At the DFT (PBEsol) level, Ta_Zr^0 in TaZr4N4 in #87 (supercell size: 36 atoms) shows a density of states N(E) averaged over approximately E_F ± 0.4 eV of 0.322 states/eV per atom.
According to revTPSS, a neutral C interstitial in SrRu2BGe2 in P4/mmm (24-atom cell) has a density of states N(E) averaged over approximately E_F ± 0.4 eV of 0.284 states/eV per atom.
At the HSEsol level, S_P in Pt6Y2P in #12 (16.7% S substitution) shows a density of states N(E) averaged over approximately E_F ± 0.4 eV of 0.296 states/eV per atom.
At the DFT (r2SCAN) level, V_Al^0 (14-fold site) in Al8Ni4Ca in #12 (supercell size: 26 atoms) shows a density of states N(E) averaged over approximately E_F ± 0.4 eV of 0.355 states/eV per atom.
At the r²SCAN+rVV10 level, MgIrP in P31m shows a density of states N(E) averaged over approximately E_F ± 0.4 eV of 0.226 states/eV per atom.
At the r²SCAN+SOC level, Ge_Sb in SnPd7Sb2 in #69 (1 of 6 replaced) shows a density of states N(E) averaged over approximately E_F ± 0.4 eV of 0.334 states/eV per atom.
At the hybrid DFT (HSE06) level, N_C in RhYBC in #129 (1 of 8 replaced) shows a density of states N(E) averaged over approximately E_F ± 0.4 eV of 0.293 states/eV per atom.
At the DFT (r2SCAN) level, Sr4SiGe3 in #25 shows a density of states N(E) averaged over approximately E_F ± 0.4 eV of 0.352 states/eV per atom.
According to DFT (PBEsol), Co3Mo4 in #191 has a density of states N(E) averaged over approximately E_F ± 0.4 eV of 1.107 states/eV per atom, a G_Hill of 128.7 GPa, a VRH Young's modulus of 336.4 GPa, an elastic stiffness c11 of 461.0 GPa, an elastic stiffness c12 of 248.3 GPa and an elastic stiffness c13 of 148.1 GPa.
At the HISS level, O_N (site 2 of 2) in WTa2CN2 in #1 (1 of 12 replaced) shows a density of states N(E) averaged over approximately E_F ± 0.4 eV of 0.134 states/eV per atom.
At the HSEsol level, Cu_i^0 in WTaSSe3 in #164 (supercell size: 36 atoms) shows a density of states N(E) averaged over approximately E_F ± 0.4 eV of 0.303 states/eV per atom.
According to r²SCAN+SOC, Cd_Ga (9-fold site) in Ga4Pd6Y in #187 (1 of 12 replaced) has a density of states N(E) averaged over approximately E_F ± 0.4 eV of 0.383 states/eV per atom.